First-principles data

According to DFT (r2SCAN), monoclinic GaPdY₂ in No. 11 has a bulk modulus of 74 GPa.
According to r2SCANh, monoclinic AlIn₇Cu₈Se₈S₈ in No. 5 has a net magnetic moment of 0.00 μB per atom.